HfTiSe2Te2 (space group P2/m, No. 10), free-standing 2D crystal, 1 ML by PBE+D3(BJ) => mean NN distance 2.661 Å, geometric thickness (center to center of the outermost atoms) 3.674 Å, a-axis length 3.632 Å, b-axis length 6.465 Å
Pb3Se2Te (space group C2/c, No. 15), (010) surface, t_film = 19.8 Å by AM05 => CBM depth below vacuum 4.14 eV